(110)-oriented In3Se4 surface (C2/m), film thickness 11.4 Å by r²SCAN -> average DOS within approximately ±0.2 eV of the Fermi level 0.237 states/eV per atom
Ag3NO3Se (R3c), cobalt-for-silver substitution, substitution level 1/12 by DD-r²SCANH (remark: doubtful: the moment doesn't fit the electron count, so bands are partly filled on this k-mesh) -> theoretical widest DOS gap near the Fermi level EF 1.329 eV, theoretical energy separation between the highest filled and lowest empty states 0.000 eV, cell spin magnetic moment 2.75 μB, largest atomic spin magnetic moment 2.614 μB
Au2GeSb (R-3m), neutral antisite germanium on the antimony sublattice, 28-site supercell, all Δμ = 0 relative to the elemental phases by r²SCAN -> ΔEf 0.42 eV
LaNi2SbN (Cmcm), (100) surface, 5.6 Å film by GGA-PBEsol -> average DOS within approximately ±0.2 eV of the Fermi level 0.878 states/eV per atom
Cu2HgSnS4 (I-42m), Ni substituting for Cu, 1 in 8 by HSE (remark: doubtful: it includes the strain energy of another functional's geometry) -> substitution energy E_sub 0.11 eV
(010)-oriented Ti2VSi2Ge surface (Cmmm), film thickness 12.8 Å by r²SCAN -> average DOS within approximately ±0.2 eV of the Fermi level 0.571 states/eV per atom
ordered Sc0.5Ga0.25Al0.25N (P1) by DFT-LDA -> theoretical bandgap energy 0.86 eV
Ti3C2Si (P6_3/mmc), germanium-for-carbon substitution, substitution level 1/16 by r²SCAN -> substitution energy E_sub 4.20 eV
SrCuO2 (Cmcm), tungsten-for-copper substitution, doped with 12.5% tungsten by r²SCAN -> average DOS within approximately ±0.4 eV of the Fermi level 0.192 states/eV per atom
Ti3AlC (R-3m), cadmium-for-titanium substitution, substitution level 1/21 by HSE03 -> average DOS within approximately ±0.4 eV of the Fermi level 0.506 states/eV per atom
(100)-oriented CsPb2F5 surface (I4/mmm), film thickness 4.7 Å by HSEsol (remark: doubtful: the cells may differ in a second way, such as a distortion that only some of them made, so their differences needn't come from the stated change) -> theoretical lowest direct band-gap energy E_dir 5.774 eV
Zr4GaCo (I422) by HSE -> average DOS within approximately ±0.4 eV of the Fermi level 0.805 states/eV per atom, Hill shear modulus 32.07 GPa, isotropic Young's modulus in the Voigt–Reuss–Hill (VRH) scheme 88.38 GPa, Hill-averaged Poisson ratio 0.378, longitudinal wave velocity of the polycrystalline aggregate 4.786 km s⁻¹, S-wave velocity of the polycrystalline material 2.119 km s⁻¹
γ-TiAl (P4/mmm), Lu substituting for Ti, 1 in 16 by r²SCAN+rVV10 -> average DOS within approximately ±0.4 eV of the Fermi level 0.809 states/eV per atom
Mn2Co2Ni2Au2N (Fmmm) by SevenNet-l3i5 (machine-learned potential) -> atomic volume 12.5 Å^3/atom
Zr4PtGa3 (Pmm2), Au substituting for Pt, 1 in 4 by GGA-PBEsol -> average DOS within approximately ±0.4 eV of the Fermi level 0.735 states/eV per atom
Mg2ZnCoF8 (P-1) by MACE-MPA-0 (machine-learned potential) -> atomic volume 11.9 Å^3/atom
Rh2ZnGe (P4/mmm), (110) surface, 6.4 Å film by GGA-PBEsol -> average DOS within approximately ±0.2 eV of the Fermi level 0.504 states/eV per atom
Na2TlAs (P2_1/m) by r²SCAN+D4 -> atomic volume 25.5 Å^3/atom
Rh3Bi2S2 (I2_13), selenium-for-sulfur substitution, substitution level 1/8 by r²SCAN -> substitution energy E_sub 0.21 eV
BiSbAs2 (Pm), tin-for-arsenic substitution (next to 2 Bi and 4 Sb), substitution level 1/16 by mBEEF -> average DOS within approximately ±0.4 eV of the Fermi level 0.173 states/eV per atom
MgZnIn, (11-20)-oriented slab, around 9 Å in thickness by GGA-PBEsol -> lattice constant a 3.301 angstrom, lattice parameter b 7.974 angstrom, ⟨dNN⟩ 2.838 angstrom, thickness between the outermost atoms 7.807 angstrom
YSc4In2N7 (C2/m), hafnium-for-scandium substitution (site 2 of 2), substitution level 1/8 by HSE -> theoretical widest DOS gap near the Fermi level EF 1.667 eV, theoretical energy separation between the highest filled and lowest empty states 0.000 eV
(100)-oriented Hf2Au3 surface (P4/nmm), film thickness 3.5 Å by r²SCAN -> work function 4.11 eV
MgLa2NbO6 (R-3), (11-20) surface, 11.4 Å film by SG4 -> EA 2.83 eV
Cd5HgS2Se4 (P3), gold-for-cadmium substitution (next to 1 S and 3 Se), substitution level 1/15 by BEEF-vdW (remark: doubtful: the moment doesn't fit the electron count, so bands are partly filled on this k-mesh) -> cell spin magnetic moment 0.726 μB, largest atomic spin magnetic moment 0.140 μB
NiTi2O5 (Cmcm) by GGA-PBEsol (remark: without LO-TO splitting) -> ω_max(Γ) 764 cm-1
MgLaNi2P2 (P-3m1) by GGA-PBEsol -> atomic volume 15.6 Å^3/atom
Sr6Te5Se (C2/m) by HSE -> theoretical bandgap energy 2.52 eV
WCoNi2 (I4/mmm) by GGA-PBEsol -> atomic volume 11.4 Å^3/atom
cinnabar-type CdTe (P3121), Au substituting for Cd, 1 in 12 by GGA-PBEsol -> theoretical widest DOS gap near the Fermi level EF 0.238 eV, theoretical energy separation between the highest filled and lowest empty states 0.000 eV [measured: undoped CdTe (phase not stated): band gap 1.5 eV (bulk crystal)]
MgHf12In3 (P4/mmm) by vdW-DF3-opt1 -> average DOS within approximately ±0.4 eV of the Fermi level 0.869 states/eV per atom
La2Ir4InGa3 (P-4m2) by HSE -> average DOS within approximately ±0.4 eV of the Fermi level 0.357 states/eV per atom, Hill shear modulus 37.36 GPa, isotropic Young's modulus in the Voigt–Reuss–Hill (VRH) scheme 102.8 GPa, stiffness matrix element C11 195.0 GPa, stiffness matrix element C12 98.48 GPa, stiffness matrix element C13 115.1 GPa